We ran rev-vdW-DF2 on the cyclo-CH(SiCl₂)CHCHCHCH adsorption structure on CoSi(100) with Co/Si surface termination (remark: this method missed its lab check) and found that its formation energy (against HCl(g), SiH4(g), CH4(g) and H2(g)) is 1.89 eV.

When a surface Ir atom (bonded to H and 9 Ir; level with the adsorbate-free surface's top heavy atom; one of 2 alike) beside reacted Si2H6 (split into H2Si2 (on Ir) and 4 × H (on Ir)) on clean Ir(111) (coverage 0.98 per nm²) is calculated with r2SCAN on r2SCAN+rVV10 geometries (remark: other products may be lower), the Bader charge of Ir (ground state) is -0.02 e and the Bader charge of Ir (with the core hole, counting its charge) is -0.17 e.

We ran r2SCAN (VASP) on aluminum substituting for carbon at a double Shockley-type stacking fault on (0001), (6,2) in Zhdanov notation, in silicon carbide (SiC) [P6₃mc] (4H polytype, Zhdanov numbers counted towards the Si face, charge -1, relative to its cubic site in the bulk on the polar fault's lower-energy side) (remark: not checked against measurements; uncertain by about 0.01 eV from the potential step across the fault) and found that its site energy (0.9 Å from the fault's middle towards the cation face, in cubic stacking) is 0.081 eV, its site energy (1.6 Å from the fault's middle towards the anion face, in cubic stacking) is 0.148 eV, its site energy (3.5 Å from the fault's middle towards the cation face, in cubic stacking) is 0.034 eV, its site energy (4.1 Å from the fault's middle towards the anion face, in cubic stacking) is 0.237 eV and its site energy (13.5 Å from the fault's middle towards the cation face, in hexagonal stacking) is 0.043 eV.

We ran ωB97M-V//ωB97X-D3(BJ) on the gas-phase electron-impact dissociative ionization IrH(CO)₃ + e⁻ → CO⁺ + IrH(CO)₂ + 2e⁻ (remark: not checked against measurements) and found that its thermochemical threshold energy at 0 K is 16.16 eV.

We ran HSE06-D3(BJ)//r2SCAN+rVV10 on the etch step (*Ge)2(*GeCl)GeCl + MeOH(g) → (*Ge)2(*GeCl)Ge(OCH3) + HCl(g) (MeOH replacing Cl) on Ge(100)-(2×1):Cl with one Cl per dimer atom (1.28 nm² cell) (remark: not checked against measurements) and found that its adsorption energy before reaction (negative if bound) is -0.30 eV, its reaction energy (from the separated reactants to the separated products) is 0.53 eV, its reaction energy (from the separated reactants to the adsorbed products, before desorption) is 0.28 eV and its desorption energy of the gaseous product is 0.25 eV.

We ran harmonic transition-state theory on rev-vdW-DF2 on the bond scission of adsorbed SiH₂Cl that gives SiH₂* and Cl* on ruthenium (0001) (remark: this method missed its lab check on barriers) and found that its log10 of the forward rate constant in s⁻¹ (200 °C) is 9.2, its log10 of the forward rate constant in s⁻¹ (300 °C) is 9.8, its log10 of the forward rate constant in s⁻¹ (400 °C) is 10.2 and its log10 of the backward rate constant in s⁻¹ (300 °C, per site at unit coverages) is 5.6.

When an O atom (of a hydroxyl; neighbours Zn at 2.12 Å (which has 5 O), In at 2.24 Å (6 O), In at 2.31 Å (6 O); H at 0.996 Å; 1.0 Å from the defect) at interstitial H (charge -1; as a hydroxyl; nearest metals In at 2.3 Å, In at 2.5 Å, Zn at 2.5 Å, In at 2.6 Å and In at 2.8 Å) in In-Ga-Zn oxide (amorphous, 4:2:3 metal atomic ratio) is calculated with DFT-r2SCAN (remark: not checked against measurements; a learned potential made the glass; metals trap two of the electrons, and in HSE06 such forms are almost never as stable as charge +1; without the cell's charged background, about 0.2 eV higher per unit of positive charge; with the core hole its sign may differ), the initial-state O 1s binding-energy shift (relative to its element's mean in the defect-free film) is 0.56 eV and the initial-state O 1s binding-energy shift (relative to the same atom without the defect) is 1.11 eV.

We ran ωB97M-V//ωB97X-D3(BJ) on the gas-phase reaction Si(CH3)3(OCH3) + cyclo[NHSiH2NHSiH2] → Si(CH3)3(NHSiH2NHSiH2OCH3) (second reactant: a molecular model of a silazane ring of two Si; surface modeled: silicon nitride) (remark: not checked against measurements; a structure keeps a stray imaginary mode) and found that its reaction enthalpy at 298 K is -106.1 kJ/mol, its Gibbs energy of reaction at 100 °C and 1 bar is -47.2 kJ/mol, its Gibbs energy of reaction at 200 °C and 1 bar is -30.1 kJ/mol, its Gibbs energy of reaction at 300 °C and 1 bar is -12.9 kJ/mol and its Gibbs energy of reaction at 400 °C and 1 bar is 4.3 kJ/mol.

We ran DFT-r2SCAN on a Zn atom (bonded to 5 O; 2.91 Å from the defect) at an O vacancy (charge 0; the missing O was bonded to 2 In, 1 Ga and 1 Zn; nearest metals Ga at 1.7 Å, In at 2.1 Å, In at 2.4 Å, Zn at 2.7 Å and Zn at 2.9 Å) in amorphous In-Ga-Zn oxide (In:Ga:Zn = 2:1:3) (remark: such values missed their lab check; a learned potential made the glass; it may ionize in a larger cell) and found that its quadrupole coupling C_Q of ⁶⁷Zn is 19.9 MHz and its field-gradient asymmetry η is 0.58.

When the reaction [C4H9S]* + HfCl4 → Cl* + [C4H9S]HfCl3 at a full inhibitor layer of butanethiol (bound by BuSH + OH* → C4H9S* + H2O; 5.7 per nm²) on model of the native oxide film on cobalt, wurtzite CoO(0001) with bridging OH at a surface density of 5.7 nm⁻² (1.40 nm² cell, gas at 10 Pa) is calculated with transition-state theory on rev-vdW-DF2//r2SCAN+rVV10 (remark: not checked against measurements; from a constrained structure, not a true saddle; the final products' energy is unknown; this method nearly closes the oxide's gap; with estimated vibrations), the log10 of the net rate per site in s⁻¹, ignoring competing reactions (150 °C) is -38.9, the log10 of the net rate per site in s⁻¹, ignoring competing reactions (250 °C) is -31.7 and the log10 of the net rate per site in s⁻¹, ignoring competing reactions (350 °C) is -26.7.

When the gas-phase dissociation InCl(NH3)⁻ (in loosely held pieces) → In(NH3)⁻ (as loosely held pieces) + Cl is calculated with ωB97M-V//ωB97X-D3(BJ) (remark: not checked against measurements), the dissociation energy at 0 K is 4.64 eV.

We ran DFT-r2SCAN on an O atom (bonded to 2 Ga and 1 Zn; 3.48 Å from the defect) at an O vacancy holding two H (charge 0; as two H on metals; the missing O was bonded to 3 In and 1 Zn; nearest metals In at 2.1 Å, Zn at 2.3 Å, In at 2.5 Å, In at 2.6 Å and Zn at 3.4 Å) in amorphous In-Ga-Zn oxide (In:Ga:Zn = 1:1:2) (remark: not checked against measurements; a learned potential made the glass; includes a lasting rearrangement of the glass; with the core hole its sign may differ) and found that its initial-state O 1s binding-energy shift (relative to its element's mean in the defect-free film) is 0.48 eV and its initial-state O 1s binding-energy shift (relative to the same atom without the defect) is 0.10 eV.

We ran r2SCAN+rVV10 on the reaction Al-O + CH3OH → Al-OCH3 + H-O of one molecule with one Al-O bond in amorphous Al2O3 (at one 1.81 Å bond picked as typical, with the attacked Al bonded to 4 O, and the leaving O to 4 Al at angles of 105°, 106° and 109° to the bond) (remark: this method missed its lab check on reaction energies; a learned potential made the glass; other bonds change too; the search is unsure in glasses with a metal; includes a lasting rearrangement of the glass) and found that its reaction energy (from the free gas and the empty glass, negative if favourable) is 4.13 eV.

When a tungsten interstitial defect in wurtzite gallium nitride is calculated with r2SCAN with HSE06 band edges (remark: a lower state may be missing; spin-orbit coupling matters here, and is left out; less sure for a partly filled d or f shell; a charge may not be stable; an unsure finite-size correction; the host's gap may be too narrow), the transition level above valence band (+5/+4) is 0.30 eV and the transition level below conduction band (+5/+4) is 2.92 eV.

When a substitutional fluorine impurity at the arsenic site in zincblende gallium arsenide (charge +2, F relaxed off the site, no free-carrier scattering, 1e20 defects/cm³) is calculated with HSE06 (partly with r2SCAN force constants) + T-matrix and Boltzmann transport (remark: the same calculation in r2SCAN missed its lab check on dopants that give free carriers; the defect's scattering is probably a little low), the mean phonon-defect scattering rate from the force-constant change alone (0.5 THz) is 0.17 ns⁻¹, the mean phonon-defect scattering rate from the force-constant change alone (1 THz) is 3.8 ns⁻¹, the mean phonon-defect scattering rate from the force-constant change alone (1.5 THz) is 47 ns⁻¹, the mean phonon-defect scattering rate from the force-constant change alone (2 THz) is 98 ns⁻¹, the mean phonon-defect scattering rate from the force-constant change alone (3 THz) is 78 ns⁻¹ and the mean phonon-defect scattering rate from the force-constant change alone (4 THz) is 110 ns⁻¹.

We ran optB88-vdW//rev-vdW-DF2 on the ligand-dissociation step Rh(cyclo[CCHCHCHCH])(CO)₂* ⟶ Rh(CO)₂* + cyclo[CCHCHCHCH]* at the Rh(111) surface (remark: the same calculation in rev-vdW-DF2 missed its lab check; a ligand is bound by another atom than usual; the saddle has no imaginary mode on a rigid slab) and found that its activation barrier from the adsorbed reactant is 0.72 eV.